## Cu2Ga2S3Te [C2], Pb substituting for Ga, 1 in 8
r²SCAN+rVV10 results
remark: doubtful: the moment doesn't fit the electron count, so bands are partly filled on this k-mesh
net spin moment of the cell: 0.879 μB
largest spin moment on one atom: 0.097 μB

## MgTiAu4 [Cmmm], (010) surface, 4.3 Å film
DFT-r2SCAN results
surface energy: 1.42 J/m2

## enargite Cu3AsS4, Mn_As center, 1/4 substitution
revPBE0 results
theoretical widest gap near the Fermi level: 0.631 eV
theoretical gap between filled and empty levels: 0.631 eV
net spin moment of the cell: 2 μB
largest spin moment on one atom: 3.718 μB
measured: undoped Cu3AsS4 (enargite, Pmn21): band gap = 1.28 eV

## PtCu3 [I4/mmm], (100) surface, 5.6 Å film
DFT-PBEsol results
surface energy: 2.03 J/m2

## CuAuB2S4 [P1]
DFT-PBEsol results
hole mass (harmonic mean over directions): 1.369 m_e
shear modulus (Hill average): 37.72 GPa
Young's modulus (Hill average): 95.82 GPa
highest zone-centre vibration of the computed cell: 857.0 cm⁻¹
energy of mixing from CuBS2 and AuBS2 in the P21 structure: 10.00 meV/atom
Poisson's ratio (Hill average): 0.270

## CoNiCu2 [P-6m2], (11-20) surface, 6.2 Å thick film
DFT-HSE06 results
theoretical band gap: 0.00 eV

## RhCo2Ni [I4/mmm], (100) surface, 3.6 Å thick film
vdW-DF2 results
net magnetic moment: 1.38 μB/atom

## antifluorite Mg2Ge, Te_Ge center, 1/16 substitution
DFT-HSE06 results
theoretical widest gap near the Fermi level: 0.356 eV
measured: undoped Mg2Ge (Fm-3m): band gap = 0.55 eV (polycrystal, thermal gap, extrapolated to 0 K)